[HSE03] TlAlPAs (R3m, rhombohedral): calculated band gap = 0.67 eV
[PBEsol] indium nitride, [1-100] axis strained by +3%, remaining dimensions unchanged: calculated band gap = 0.00 eV; vs experiment: unstrained InN (P63mc): band gap = 0.7 eV (300 K, direct)
[DD-r²SCANH] RbK2TeH (P4/mmm, tetragonal): calculated band gap = 4.52 eV
[RS-DDH] KBiO2 (C2/c): calculated band gap = 3.50 eV
[HSE06] MgCdZn3S5 (R3m, rhombohedral): calculated band gap = 2.90 eV
[r²SCAN] Ba3Mg2Cu2P4 (P-3m1): calculated band gap = 0.27 eV
[HSE06] Fe3GaAl2 (P4/mmm), -2.4% biaxial strain in the (001) plane: calculated band gap = 0.00 eV
[HSE06] BaAl2Po4 (I422, tetragonal): calculated band gap = 1.59 eV
[WC] AuSn (P-6m2, hexagonal), in the unit cell of AuAl: calculated band gap = 0.00 eV; vs experiment: unstrained AuSn (B8_1, P63/mmc): band gap = 0 eV (a metal, no gap)
[HSE06] Ti3Pt4 (I4/mmm, tetragonal), [100] axis strained by +1.6%, remaining dimensions unchanged: calculated band gap = 0.00 eV
[DSH] ilmenite-type ZnGeO3 (R-3), +2.4% biaxial strain in the (0001) plane: calculated band gap = 5.17 eV
[TM] InAl2PAs2 (I-4m2, tetragonal), [110] axis strained by -3%, remaining dimensions unchanged: calculated band gap = 1.10 eV